Simulation summary

r²SCAN predicts that a Si atom (bonded to 2 O at 1.66 to 1.73 Å and 3 Mo at 2.38 to 2.97 Å; 2.0 Å into the amorphous SiO2 from the electrode's outer plane) in a stack of amorphous SiO₂ capacitor with Mo(110) electrodes and 1.8 excess O atoms per nm² (remark: one small model of the interface; the stack has a lower, rebuilt form) has a ground-state Bader charge of Si of 1.34 e and an occupancy gain of the atom carrying the core hole (states within about ±1 eV of E_F) of 0.06.